{"compound": "amorphous MgSiO3", "system": "one H2O molecule, at one cell's lowest site, centred 2.22 Å from the nearest atom of the undisturbed glass, closest contact H to O 1.68 Å, at rest", "method": "r²SCAN+rVV10", "remark": "a learned potential made the glass; for the intact gas, which may also react with the glass", "total Bader charge of the molecule [e]": -0.03, "greatest distance between bonded atoms of the molecule [angstrom]": 0.985, "maximum displacement d_max of any glass atom [angstrom]": 0.20, "energy cost of deforming the glass [eV]": 0.36}
{"compound": "amorphous GeS2", "system": "one NH3 molecule, at one cell's bottleneck, centred 2.59 Å from the nearest atom of the undisturbed glass, closest contact H to S 2.41 Å, at the transition state", "method": "r²SCAN+rVV10", "remark": "a learned potential made the glass; one of the path's saddles is unconfirmed, so the barrier may be too low; a lower path may be missing", "total Bader charge of the molecule [e]": 0.05, "greatest distance between bonded atoms of the molecule [angstrom]": 1.019, "maximum displacement d_max of any glass atom [angstrom]": 0.76, "energy cost of deforming the glass [eV]": 0.26}
{"compound": "a-In2O3", "system": "one H2O molecule, site of lowest insertion energy in one supercell, nearest atom of the unperturbed glass 1.82 Å from its center, tightest contact H–O 1.30 Å, thermal motion neglected", "method": "r²SCAN+rVV10", "remark": "a learned potential made the glass; for the intact gas, which may also react with the glass; a lower site may be missing", "total Bader charge of the molecule [e]": -0.04, "greatest distance between bonded atoms of the molecule [angstrom]": 1.100, "maximum displacement d_max of any glass atom [angstrom]": 0.57, "energy cost of deforming the glass [eV]": 1.31}
{"compound": "amorphous SiO2 with one OH group per six Si atoms (Si36O75H6 model)", "system": "one NO molecule, guest at the saddle point, in the migration bottleneck of one glass model, centred 2.35 Å from the nearest atom before gas insertion, tightest contact N to O 2.58 Å", "method": "r²SCAN+rVV10", "remark": "the glass is a bond-switching model; the search can miss sites where the gas takes an electron or reacts", "total Bader charge of the molecule [e]": -0.03, "on-molecule spin as a fraction of the free-molecule spin (S/S_free)": 0.97, "molecular bond length [angstrom]": 1.167, "maximum displacement d_max of any glass atom [angstrom]": 0.28, "energy cost of deforming the glass [eV]": 0.11}